Computed values

| compound | symmetry | system | theory | remark | result |
|---|---|---|---|---|---|
| HfF4(-111) | - | top Hf atom (originally bonded to 6 F) carrying 3 hfac (the surface has 3 F fewer), 1.78 nm² cell | r2SCAN+rVV10 | a state may be metastable | Bader net atomic charge (NAC) of Hf 2.91 e; total Bader charge of the ligands -2.03 e; displacement of the Hf atom toward the vacuum 0.00 Å; shortest Hf-surface bond distance, d_min 2.08 Å; number of surface atoms still bonded to the Hf atom 4 |
| fluorinated m-HfO2(-111) with 18.3 F/nm² | - | top Hf atom (originally bonded to 6 F; already out on the surface, 6.3 Å from its lattice site) carrying 2 OiPr (the surface has 2 F fewer), on a reconstructed surface, cell area 1.31 nm² | r2SCAN+rVV10 | includes a rearrangement of the surface; the surface has many rebuilt forms, and lower ones may exist; the surface is metastable, as it has a lower form | Bader net atomic charge (NAC) of Hf 2.76 e; total Bader charge of the ligands -1.13 e; displacement of the Hf atom toward the vacuum -1.26 Å; shortest Hf-surface bond distance, d_min 2.11 Å; number of surface atoms still bonded to the Hf atom 3 |
| rhombohedral Bi2Te3 | R-3m | Hf on Bi's site | r2SCAN+rVV10 | - | Q_Bader(Hf), q = +1 1.87 e |